Calculated properties

CaLa2Se4 [I-42d] was studied in r²SCAN, where its V/N equals 27 Å^3/atom.

Mg6SiO8 [Fm-3m] was studied in NEVPT2, where its Ni²⁺ ³T_2 absorption band energy equals 1.152 eV, its position of the ³A_2(³F) → ³T_1(³F) band of Ni²⁺ equals 1.95 eV and its Ni²⁺ ³T_1(P) band position equals 3.51 eV.

The (010) surface of HfGaGe [Cmcm] was studied in RPBE, where its carbon adsorption energy calculated with the RPBE functional equals 2.53 eV.

Within r²SCAN, Ni7PtSi8 [P-1] is found to have a total magnetic moment per atom of 0.0 Bohr magnetons per atom.